Calculated properties

With DFT (r2SCAN), we obtain for Ga2Au2AgSr in No. 164 an electron occupation of the 4d subshell per silver atom of 9.8, a centroid of the occupied Ag 4d PDOS (EF = 0) of -4.92 eV, an electron occupation of the 5d subshell per gold atom of 9.6, a centroid of the occupied Au 5d PDOS (EF = 0) of -5.01 eV, an electron occupation of the 4s subshell per gallium atom of 1.5 and a centroid of the occupied Ga 4s PDOS (EF = 0) of -6.34 eV.